[HISS] strontium scandium zirconium oxide Sr₂ScZrO₆ (P2₁/c): density of states within about 0.4 eV of the Fermi energy = 0.657 states/eV per atom
[r2SCAN+SOC] francium silver fluoride FrAgF₅ (C2/m) (remark: doubtful: the k-points may have missed a band edge, or a crossing of bands): density of states within about 0.4 eV of the Fermi energy = 0.069 states/eV per atom
[DFT (PBEsol)] InBPAs (Pmm2): density of states within about 0.4 eV of the Fermi energy = 0.140 states/eV per atom
[DFT (r2SCAN)] Mg₉La₁₆Y₂ intermetallic (C2/m), small pair separation: density of states within about 0.4 eV of the Fermi energy = 1.154 states/eV per atom, E_int of the pair (< 0 for attraction) = -0.013 eV
[DFT (PBEsol)] magnesium rhodium germanide MgRh₄Ge₆ (I-42m): density of states within about 0.4 eV of the Fermi energy = 0.237 states/eV per atom, Voigt–Reuss–Hill shear modulus = 68.59 GPa, modulus of elasticity (Hill average) = 177.9 GPa, stiffness matrix element C11 = 252.3 GPa, stiffness matrix element C12 = 87.55 GPa, stiffness matrix element C13 = 92.51 GPa
[MS0] hafnium aluminum nitride Hf₃AlN (Cmcm), Mo replacing Hf (14-fold site), site fraction 1/18: density of states within about 0.4 eV of the Fermi energy = 0.493 states/eV per atom
[DFT (PBEsol)] Y2RhCoC (P4/mmm): density of states within about 0.4 eV of the Fermi energy = 0.644 states/eV per atom
[rMS-RPBEl] L12 Ni₃Sn (Pm-3m): density of states within about 0.4 eV of the Fermi energy = 0.767 states/eV per atom
[r2SCAN+D3(BJ)] niobium gallium carbide MAX phase (P6₃/mmc), Cd replacing Ga, site fraction 1/8: density of states within about 0.4 eV of the Fermi energy = 0.383 states/eV per atom
[DFT (PBEsol)] SrCa₃Ag₄ intermetallic (Pmm2), Zn replacing Ag (next to 2 Ag, 6 Ca and 1 Sr), site fraction 1/16: density of states within about 0.4 eV of the Fermi energy = 0.569 states/eV per atom
[AM05] TiAu₂ intermetallic (P4/nmm): density of states within about 0.4 eV of the Fermi energy = 0.508 states/eV per atom
[DFT (LDA)] Sc₂GeTe (R-3m): density of states within about 0.4 eV of the Fermi energy = 0.252 states/eV per atom
[DFT (PBEsol)] Sr₅MgZn₂ intermetallic (Fmmm), neutral Mg vacancy defect, 32-atom host supercell: density of states within about 0.4 eV of the Fermi energy = 1.109 states/eV per atom
[DFT (PBEsol)] Mg14InBi (P-6m2): density of states within about 0.4 eV of the Fermi energy = 0.430 states/eV per atom
[OFR2] yttrium platinum palladium germanide Y₂Pt₃PdGe₄ (P-4m2), neutral Pt vacancy defect (4-fold site), 30-atom host supercell: density of states within about 0.4 eV of the Fermi energy = 0.487 states/eV per atom
[hybrid DFT (HSE06)] ZnAl (P4/nmm), neutral O interstitial, 32-atom cell (remark: doubtful): density of states within about 0.4 eV of the Fermi energy = 0.284 states/eV per atom